{"compound": "Si3O6S(0 1 0) surface", "space_group": "P2_1", "method": "r2SCAN", "remark": "may be polar", "surface energy per unit area [J m⁻²]": 1.63}
{"compound": "Zn2BPN4(1 0 1) surface", "space_group": "I-4", "method": "r2SCAN", "remark": "may be polar", "surface energy per unit area [J m⁻²]": 2.06}
{"compound": "ZnLi4TeO6(1 1 -2) surface", "space_group": "C2/c", "method": "r2SCAN", "surface energy per unit area [J m⁻²]": 0.85}
{"compound": "AuThH(1 1 1) surface", "space_group": "Cmcm", "method": "r2SCAN", "surface energy per unit area [J m⁻²]": 1.17}
{"compound": "Zr2Ge(1 1 1) surface", "space_group": "I4/mcm", "method": "r2SCAN", "surface energy per unit area [J m⁻²]": 2.03}
{"compound": "hexagonal dinickel silicide(10-13) surface", "system": "spin-restricted", "method": "r2SCAN", "surface energy per unit area [J m⁻²]": 1.99}
{"compound": "Mn2Os3Si", "space_group": "Cmcm", "system": "(100) surface", "method": "r2SCAN", "surface energy per unit area [J m⁻²]": 2.68}
{"compound": "orthorhombic NiTiSi(0 1 3) surface", "space_group": "Pnma", "system": "spin-restricted", "method": "r2SCAN", "surface energy per unit area [J m⁻²]": 2.47}
{"compound": "Mg3Na6Si4Se12(1 1 -1) surface", "space_group": "P2", "method": "r2SCAN+rVV10", "surface energy per unit area [J m⁻²]": 0.52}
{"compound": "Cu6Mg3As4S12", "space_group": "R3", "system": "(13-44) surface", "method": "r2SCAN", "remark": "may be polar", "surface energy per unit area [J m⁻²]": 0.44}
{"compound": "Zr4N2H(1 0 0) surface", "space_group": "C2/m", "method": "r2SCAN", "surface energy per unit area [J m⁻²]": 1.99}
{"compound": "Ni18Ge7Si2(02-21) surface", "space_group": "R3m", "system": "spin-restricted", "method": "r2SCAN", "surface energy per unit area [J m⁻²]": 1.88}
{"compound": "GaTaSi(1 0 1) surface", "space_group": "Cmcm", "method": "r2SCAN", "surface energy per unit area [J m⁻²]": 1.70}
{"compound": "Ag17Ca2(11-23) surface", "space_group": "R-3m", "method": "r2SCAN", "surface energy per unit area [J m⁻²]": 0.93}
{"compound": "Sn4AgPt3(11-20) surface", "space_group": "P6_3/mmc", "method": "r2SCAN+rVV10", "surface energy per unit area [J m⁻²]": 1.27}
{"compound": "Rb32ThTi7O32", "space_group": "P1", "system": "(100) surface", "method": "r2SCAN", "surface energy per unit area [J m⁻²]": 0.42}
{"compound": "hafnia (HfO2)", "space_group": "Pbca", "system": "(2 1 1) surface plane", "method": "r2SCAN", "surface energy per unit area [J m⁻²]": 1.38}
{"compound": "Ba3In2O6", "space_group": "I4/mmm", "system": "(001) surface", "method": "r2SCAN", "surface energy per unit area [J m⁻²]": 0.67}
{"compound": "ThRu2P2", "space_group": "Pnma", "system": "(001) surface", "method": "r2SCAN", "surface energy per unit area [J m⁻²]": 1.65}
{"compound": "Al3O4(OH)", "space_group": "Cc", "system": "(112) surface", "method": "r2SCAN", "surface energy per unit area [J m⁻²]": 1.79}
{"compound": "Zn5In2Sn5N12", "space_group": "Cm", "system": "(130) surface", "method": "r2SCAN+rVV10", "surface energy per unit area [J m⁻²]": 1.51}
{"compound": "Hg2Ba2LiRbSe2S2F2(1 7 1) surface", "space_group": "C2/m", "method": "r2SCAN+rVV10", "surface energy per unit area [J m⁻²]": 0.41}
{"compound": "HfZnO3(11-26) surface", "space_group": "R-3c", "method": "r2SCAN", "surface energy per unit area [J m⁻²]": 1.38}
{"compound": "BiHf7Si7BO32", "space_group": "Pmm2", "system": "(120) surface", "method": "r2SCAN+rVV10", "remark": "may be polar", "surface energy per unit area [J m⁻²]": 1.63}
{"compound": "GaAl3B5", "space_group": "P-6m2", "system": "(0001) surface", "method": "r2SCAN", "surface energy per unit area [J m⁻²]": 0.62}
{"compound": "TaHf(0 2 1) surface", "space_group": "Cmmm", "method": "r2SCAN", "surface energy per unit area [J m⁻²]": 1.95}
{"compound": "K2Pb3O4", "space_group": "P1", "system": "(001) surface", "method": "r2SCAN", "remark": "may be polar", "surface energy per unit area [J m⁻²]": 0.37}
{"compound": "BeHgTe2(0 0 1) surface", "space_group": "P-42c", "method": "r2SCAN+rVV10", "surface energy per unit area [J m⁻²]": 0.44}
{"compound": "SnHgCu2TeSe3(1 0 0) surface", "space_group": "Cm", "method": "r2SCAN+rVV10", "surface energy per unit area [J m⁻²]": 0.47}
{"compound": "Bi4TeS5", "space_group": "P2/m", "system": "(001) surface", "method": "r2SCAN+rVV10", "surface energy per unit area [J m⁻²]": 0.14}
{"compound": "Cd10LaCa11As9Se9(1 1 3) surface", "space_group": "Cm", "method": "r2SCAN+rVV10", "surface energy per unit area [J m⁻²]": 0.82}
{"compound": "W5Si6(1 1 2) surface", "space_group": "I4/mmm", "method": "r2SCAN", "surface energy per unit area [J m⁻²]": 2.57}